crystal & space group & system & theory & 3rd-order/2nd-order force ratio in percent for thermal displacements with classical statistics & percent 4-phonon contribution to τ⁻¹ of heat-carrying phonons & coherence contribution to lattice thermal conductivity in percent \\
\hline
AsBaFMg & P4/nmm, No. 129 & at 600 kelvin & r²SCAN & 27 & 14 & 5 \\